First-principles data

When the reaction [C5H7O2]* + HfCl4 → Cl* + [C5H7O2]HfCl3* at a full inhibitor layer of acetylacetone (enol) (bound by Hacac + OH* → C5H7O2* + H2O; 3.3 per nm²) on a-HfO2 with a surface OH coverage of 6.7 per nm² (1.19 nm² periodic slab, gas held at 10 Pa) is calculated with transition-state theory on optB88-vdW//r2SCAN+rVV10 (remark: not checked against measurements; from a constrained structure, not a true saddle; one patch of a glass that a learned potential made; the top may be a constrained point on the way into the layer; with estimated vibrations), the log10 of the forward turnover frequency in s⁻¹ at 250 °C, neglecting the reverse reaction is 3.9.
When the reaction HfCl4 → HfCl3* + Cl* at a full inhibitor layer of acetone (bound by acetone → C3H5O* + ½ H2; 4.7 per nm²), less one molecule per cell, on bare W(110) (1.48 nm² cell, gas at 10 Pa) is calculated with transition-state theory on optB88-vdW//r2SCAN+rVV10 (remark: not checked against measurements; a lower path may exist; from a constrained structure, not a true saddle; no saddle was found; with estimated vibrations), the log10 of the forward turnover frequency in s⁻¹ at 250 °C, neglecting the reverse reaction is 2.0.
We ran transition-state theory on rev-vdW-DF2//r2SCAN+rVV10 on the reaction RuO4 → RuO3* + O* at a full inhibitor layer of 1-octanethiol (bound by OctSH → C8H17S* + ½ H2; 5.7 per nm²), less one molecule per cell, on clean Ru(0001) (1.57 nm² periodic slab, gas held at 10 Pa) (remark: not checked against measurements; from a constrained structure, not a true saddle; its electronic state is in doubt; the reference layer relaxed to a lower form; with estimated vibrations) and found that its log10 of the forward turnover frequency in s⁻¹ at 250 °C, neglecting the reverse reaction is 4.3.